First-principles data

With DFT-r2SCAN, we obtain for monoclinic Ti15PtSi16 (space group #8) a formation enthalpy of -0.74 eV/atom.
Calculations on hexagonal Ta16AlC8As7 (space group #187) with DFT-r2SCAN yield a formation enthalpy of -0.63 eV/atom.
Calculations on triclinic Mg8Cd3BeS12 (space group #1) with r2SCANh yield a formation enthalpy of -1.41 eV/atom.
With r2SCAN+rVV10, we obtain for hexagonal Ta4Ni3 (space group #191) a formation enthalpy of -0.22 eV/atom.